Simulation summary

a (100)-oriented Co4Pt3 surface [No. 139] (4.0 Å slab) was studied in PBEsol+DMFT, where its maximum PM-phase persistent d-shell moment equals 1.692 μB, its largest unscreened (instantaneous) d-shell local moment equals 1.935 μB and its quasiparticle mass enhancement 1/Z equals 4.444.

Within r²SCAN+D3(BJ), a neutral lithium monovacancy (V_Li) in lithium yttrium tungstate [No. 13] (supercell of 48 atoms) is found to have a net magnetic moment of the simulation cell (spin only) of 1 μB and a max. atomic spin moment m_s of 0.240 μB.

Within GGA-PBEsol, a thin (110)-oriented layer of lanthanum antimonide (~15 Å thick, outermost La replaced by Lu) is found to have an average nearest-neighbor distance ⟨d_NN⟩ of 3.264 angstrom, an out-of-plane distance between the outermost atoms of 11.70 angstrom and a distance from a substituted site to the nearest host atom in the film of 3.099 angstrom.

Within PBEsol+DMFT, L10 NiFe [No. 123] is found to have a maximum PM-phase persistent d-shell moment of 2.092 μB and a largest unscreened (instantaneous) d-shell local moment of 2.507 μB.